Computed values

Formula, Symmetry, Method, Remark, Effective mass of electrons [m0]
ScNbO4, C2/c, vdW-DF2, -, 1.42
Cd1 Ge1 Hg1 P4 Si1, "I4̄, #82", r2SCAN, doubtful, 0.18